1. Tb5C2Br9 (P21/c): HSE06 (remark: 4f levels left out) computed Eg (direct) 1.31 eV
2. K2SrBe2F8 (R-3m): HSE06 computed Eg (direct) 9.76 eV, computed E_gap with SO coupling 9.68 eV